First-principles data

We ran AM05 on Nb3CrC4 (Pm-3m) (remark: doubtful: it includes the strain energy of another functional's geometry) and found that its energy of mixing from NbC and CrC in the Fm-3m structure is 68.77 meV/atom.